Calculated properties

DFT-r2SCAN run on tetragonal (P42/nmc) ZrO2 with Sr on 3.12% of the cation sites and compensating vacancies on 1.56% of the O sites, clamped to the polar phase's (001) plane at -2% biaxial strain, in its own lowest orientation, one quasi-random Zr31SrO63 cell (remark: not checked against measurements) finished: shortest pseudocubic lattice parameter = 4.976 Å, b_pc (a_pc ≤ b_pc ≤ c_pc) = 5.191 Å, longest cell edge in the pseudocubic setting = 5.248 Å
PBE0-D3(BJ)/SMD//B3LYP-D4 run on SiO2 etching in water (cluster Si(OH)2F-OSiH3, Si-O bond broken by 2 HF), 3 further explicit waters, etchant at 1 mol/L, its parts already together, associative path (remark: this method missed its lab check) finished: free energy of activation ΔG_act (25 °C, max. rise from reactants or any prior minimum) = 48.7 kJ/mol, log10 of the Eyring rate constant per bond (s⁻¹) at 25 °C and 1 M preassociated etchant = 4.3
rev-vdW-DF2 run on atomic Ir adsorbed on Ir(111) precovered with 5.8 I per nm², 1.03 nm² cell (remark: this method missed its lab check on clean surfaces) finished: E_f vs. bulk Ir = 0.82 eV, change in adsorption energy relative to the clean surface (positive = weaker binding) = -1.01 eV
rev-vdW-DF2 run on MoOBr/MoSi2(10-11) (hexagonal phase, Si termination) finished: adsorbate Mo–O bond length = 2.09 Å
r²SCAN+rVV10 run on bare CoSi2(111), ending in a Si-Co-Si trilayer, surface Si atom (bonded to 3 Co and 3 Si, and to C of the adsorbate; level with the adsorbate-free surface's top heavy atom) beside reacted AlMe2Cl (split into CH3AlCl (on Co and Si) and CH3 (on Si)), coverage 0.91 per nm² (remark: other products may be lower) finished: minimum bond distance r_min(Si–Co) = 2.32 Å, d_max(Si–Co) = 2.33 Å, shortest Si–Si bond = 2.57 Å, upper end of the Si–Si bond-length range = 2.59 Å, surface–adsorbate Si–C bond length = 1.89 Å
scalar-relativistic r²SCAN run on an isolated pair of neutral Co and Rb atoms, lowest electronic state found finished: HOMO energy at 2 Å = -3.49 eV, HOMO energy at 2.2 Å = -3.40 eV, HOMO energy at 2.4 Å = -3.08 eV
CCSD(T)//PBE0-D3(BJ) run on gas-phase reaction MoO2Br → MoOBr + O (remark: not checked against measurements) finished: reaction enthalpy at 298 K = 604.7 kJ/mol
rev-vdW-DF2 run on Ru4 adsorbed on CH3-terminated α-cristobalite SiO2(101) (4.9 Si-CH3/nm²), lowest form found, unreacted with the surface (remark: the same calculation in r2SCAN+rVV10 missed its lab check; rests on an intact structure that is metastable against reacting with the surface) finished: E_b/n relative to isolated adatoms (positive = attractive) = 2.60 eV, ΔE for detaching one adatom to infinite separation on the surface = 4.32 eV, formation energy per metal atom (reference: bulk metal) = 3.64 eV, mean adsorption energy per atom relative to free atoms (positive = exothermic) = 3.52 eV, E_frag (2 + 2 atoms, fragments adsorbed) = 5.26 eV
rev-vdW-DF2//r²SCAN+rVV10 run on bare Ru(0001), reaction Ru(chd)(CO)3 → C9H7O3Ru* + H* (by C-H scission; Ru(chd)(CO)3 = tricarbonyl(1,3-cyclohexadiene)ruthenium) at a full inhibitor layer of butanal (bound by butanal → C4H7O* + ½ H2; 3.8 per nm²), less one molecule per cell,, 1.57 nm² cell (remark: not checked against measurements; an unconfirmed saddle; the inhibitors move aside, over an unknown barrier) finished: saddle-point energy relative to the isolated reactants = 0.09 eV, activation barrier relative to the adsorbed state = 0.59 eV, E_TS(inhibited) − E_TS(uninhibited), each at its best site = 2.50 eV
HISS run on near-interface Si dangling-bond defect (two Ge neighbors, one Si neighbor) in HfO2/SiO2/strained Si0.75Ge0.25(001) (lattice-matched in plane to Si), 0.6 Å into the Si0.75Ge0.25 from interface 4, the lower (001) face of Si0.75Ge0.25 against SiO2, total charge +1, reaction: Si-H + H in a bond of the channel → bare Si + H2 (remark: one path at one site in one model; an end point may not be fully relaxed; the path dips below its end; the same calculation in HSE06 missed its lab check) finished: ΔE of the final state (reference: dangling bond alone at q = 0, free H2, one hole at the Si0.75Ge0.25 VBM) = 0.42 eV
LAK on r²SCAN geometries run on reduced-density amorphous InGaZnO4 (ρ = 5.53 g cm⁻³), O atom (bonded to 1 In, 1 Ga and 2 Zn; 2.96 Å from the defect) at an O vacancy holding one H (charge -1; as H on metal; the missing O was bonded to 1 Ga and 3 Zn; nearest metals Zn at 2.0 Å, Ga at 2.2 Å, Zn at 2.5 Å, Zn at 2.5 Å and Zn at 2.7 Å) (remark: such values missed their lab check; a learned potential made the glass; it may ionize in a larger cell; metals trap two of the electrons, and in HSE06 such forms are almost never as stable as charge +1) finished: ¹⁷O quadrupolar coupling constant C_Q = 2.50 MHz
r²SCAN+rVV10 run on a shorted capacitor of polar (Pca21) Hf0.5Zr0.5O2 (111) between Ru(0001) electrodes, 6 cation planes thick, ordered alloy, hcp Ru strained to fit the film, abrupt single-domain model, polarization counted from cubic fluorite, with 1/2 O removed for each outermost cation at its top interface, polarized away from the top interface, planes counted from the interface that the polarization points away from (remark: not checked against measurements) finished: cation–anion polar displacement along the film normal in cation plane 2 = 0.19 Å, cation–anion polar displacement along the film normal in cation plane 3 = 0.19 Å, cation–anion polar displacement along the film normal in cation plane 4 = 0.19 Å, cation–anion polar displacement along the film normal in cation plane 5 = 0.19 Å, cation–anion polar displacement along the film normal in cation plane 6 = 0.24 Å
r²SCAN+rVV10 run on NF3 adsorbed on hydroxylated α-Al2O3(0001), with 15.3 bridging OH per nm², coverage 0.73 per nm², intact (remark: not checked against measurements) finished: E_slab+ads − E_slab − E_ads,free = -0.25 eV
HSE06//r²SCAN+rVV10 run on silicon (110) surface, fully hydrogen-terminated with one H per top Si atom, after adsorbing 4.8 H per nm², 1.25 nm² cell (remark: a rebuilt layer, which a real surface needn't reach; r2SCAN+rVV10 missed its lab check on level shifts) finished: E_v of the slab's upper half relative to E_vac = -5.15 eV, local LUMO energy in the slab's upper half (vacuum level as zero) = -3.43 eV
r²SCAN+rVV10//rev-vdW-DF2 run on elementary step N(CH3)2* + * → CH3NCH2* + H* on Mo(321) (remark: not checked against measurements) finished: reaction energy E_rxn, non-interacting separate adsorbates = -0.45 eV
DFT-r2SCAN run on S in place of Si at the (113) twin boundary in C54-phase TiSi2, 1.4 solute atoms per nm², with a the shortest axis and c the longest finished: minimum S-Ti distance = 2.32 Å, minimum S-Si distance = 2.54 Å, Bader charge on the sulfur solute = -1.36 e, grain boundary expansion relative to the clean boundary, measured along the boundary normal = 0.00 Å
DFT-r2SCAN run on amorphous InGaZnO_x (In/Ga/Zn molar ratio 1/1/2), In atom (with a share of the trapped electrons; neighbours O at 2.12, 2.16, 2.19 and 2.48 Å; nearest metal Zn at 2.58 Å; 1.81 Å from the defect) at an O vacancy (charge 0; the missing O was bonded to 3 In and 1 Zn; nearest metals In at 1.8 Å, Zn at 1.8 Å, In at 2.2 Å, In at 2.9 Å and Zn at 3.7 Å) (remark: such values missed their lab check, which had only other elements; a learned potential made the glass) finished: ¹¹⁵In nuclear quadrupole coupling constant (C_Q) = -313 MHz, asymmetry parameter η of the electric field gradient tensor = 0.08
ωB97X-D3(BJ) run on gaseous CS2⁻, doublet, anion of: carbon disulfide finished: Hirshfeld charge q(C) = -0.22 e, Hirshfeld charge per S atom = -0.39 e, Hirshfeld spin density on C = 0.51, Hirshfeld N_α − N_β for each S atom = 0.24
PBE0-D3(BJ) run on gas-phase reaction Ni(CO)3(NCMe) → Ni(CO)2(NCMe) + CO, NCMe: acetonitrile finished: d(Ni-C) to the leaving ligand in the reactant = 1.787 Å, total Wiberg-Mayer bond index to the leaving ligand = 0.69, relaxed force constant of the breaking bond = 235 N/m, q_Bader(leaving ligand) in the reactant = -0.18 e, electronic dissociation energy to unrelaxed fragments = 172 kJ/mol
DFT-r2SCAN run on Ge:Al (Fd-3m, [Al] = 6.8×10²⁰ cm⁻³, 1.56% of Ge sites), periodic array of neutral dopants, at the undoped r2SCAN lattice, no spin-orbit coupling, conduction band edge taken at L (remark: not checked against measurements) finished: Fermi energy measured down from the top of the valence band in the dopant-free host with as many holes and a uniform neutralizing background = 0.327 eV
DFT-HSE06 run on monoclinic hafnia (P2_1/c, #14), H in an interstitial position neighboring Sc at the Hf position (H_i–Sc_Hf), net spin 1 μB at charge -1 and 0 μB at charge -2 (remark: one charge is never the lowest (negative U); the pair isn't bound at some charges) finished: generalised configuration coordinate offset ΔQ between the -1 and -2 charge states = 4.47 amu^½ Å, peak atomic displacement for the -1/-2 charge-state pair = 0.95 Å
ωB97M-V/C-PCM//B3LYP-D4 run on oxidation of the Ge–Sn bond in the GeSn cluster model GeH2(OH)-SnH3 by HO2⁻ in water, 3 further explicit waters, etchant at 1 mol/L, one-step oxidation (remark: this method missed its lab check) finished: free energy of the pre-reaction complex with respect to the isolated reactants at 25 °C = 6.0 kJ/mol, Gibbs energy of the transition state relative to the separated reactants (Ge-O forms, Sn-O forms, Ge-Sn breaks, O-O breaks and H transfer, 25 °C) = 47.8 kJ/mol, Gibbs free energy of the product complex relative to the separated reactants at 25 °C = -335.2 kJ/mol
HSE06 on r²SCAN geometries run on amorphous InGaZnO_x (In/Ga/Zn molar ratio 1/3/6), O atom (bonded to 1 Ga and 2 Zn; 2.73 Å from the defect) at an O vacancy holding one H (charge -1; as H on metal; the missing O was bonded to 1 Ga and 3 Zn; nearest metals Ga at 1.8 Å, Zn at 1.9 Å, Zn at 2.2 Å, Zn at 2.6 Å and Zn at 3.3 Å) (remark: such values missed their lab check; a learned potential made the glass; metals trap two of the electrons, and in HSE06 such forms are almost never as stable as charge +1) finished: ¹⁷O quadrupolar coupling constant C_Q = 4.68 MHz
HSE06 on r²SCAN geometries run on BeTe (beryllium telluride) (F-43m, #216), glide on (111) with slip vector 1/2[1-10], in the shuffle set (remark: not checked against measurements) finished: unstable SFE with out-of-plane relaxation only = 1219 mJ/m²
DFT-r2SCAN run on Co_i in a-SiN:H ([H] = 20 at.%), Fermi level at mid-gap (remark: not checked against measurements; the glass is a bond-switching model; no lower charge was tried) finished: charge state with the lowest formation energy = 0.00 e
LAK on r²SCAN geometries run on amorphous InGaZnO_x (In/Ga/Zn molar ratio 5/1/3), In atom (bonded to 5 O; 3.33 Å from the defect) at an O vacancy (charge +2; the missing O was bonded to 2 In and 2 Zn; nearest metals In at 2.4 Å, Zn at 2.5 Å, Zn at 2.5 Å, In at 2.7 Å and Zn at 3.0 Å) (remark: such values missed their lab check, which had only other elements; a learned potential made the glass) finished: ¹¹⁵In nuclear quadrupole coupling constant (C_Q) = 242 MHz
ωB97M-V//ωB97X-D3(BJ) run on dissociative electron attachment to gas-phase CF3Cl yielding CF3⁻ + Cl (remark: not checked against measurements) finished: thermochemical onset at 0 K = 1.94 eV
DFT-HSE06 run on Pca2₁ HfO2 with 6.25% Cr on cation sites, compensated by vacancies on 1.56% of O sites, stress-free, one quasi-random Hf30Cr2O63 cell (remark: not checked against measurements) finished: calculated energy gap (counting any defect levels) = 4.47 eV
r²SCAN ΔSCF on r²SCAN+rVV10 geometries run on gaseous triisopropoxooxovanadium (VO(OiPr)3), V atom (bonded to 4 O), isolated molecule (remark: its lab check passed, but lacked some of these elements; its calibration, in a metal, may not carry over; less sure for a transition metal in a compound) finished: V 2p3/2 binding energy (referenced to the vacuum level, calibrated to one measured line) = 522.33 eV
r²SCAN+rVV10 run on one Mo adatom on the Cu(111) surface biaxially compressed by 1.5% finished: shortest distance to an Cu atom at the most stable adsorption site = 2.57 Å, Δz from the clean surface's topmost atom, at the most stable binding site = 2.10 Å, QTAIM (Bader) charge at the minimum-energy site = 0.42 e, size of the adatom's Hirshfeld spin moment at its lowest-energy binding site = 4.27 μ_B, hcp versus fcc hollow energy difference, hcp minus fcc = 0.013 eV
r²SCAN+rVV10//rev-vdW-DF2 run on the reaction BF* + H* → HF* + B* on Rh(211) (remark: the same calculation in rev-vdW-DF2 missed its lab check; the slab's lower magnetic state isn't used) finished: barrier height from the separately adsorbed reactants = 2.03 eV
binary-encounter-Bethe (BEB) theory on Hartree-Fock orbitals with an ωB97M-V threshold run on gaseous InOI, name: iodooxoindium (remark: not checked against measurements) finished: total electron impact ionisation cross-section at 10 eV = 0.234 Å², total electron impact ionisation cross-section at 12 eV = 0.925 Å², total electron impact ionisation cross-section at 15 eV = 2.62 Å², total electron impact ionisation cross-section at 20 eV = 5.04 Å², total electron impact ionisation cross-section at 30 eV = 7.83 Å², total electron impact ionisation cross-section at 50 eV = 10.2 Å²